Calculated properties

- monoclinic Pb3SSeTe (space group C2/m): HSE06 calculated smallest direct gap 0.779 eV
- K4Zr5O12 (space group P-3m1), Ba substituting for K (site 2 of 2), 1 in 8: PBEsol calculated widest gap in the density of states around E<sub>F</sub> 2.753 eV, calculated energy separation between the highest filled and lowest empty states 0.000 eV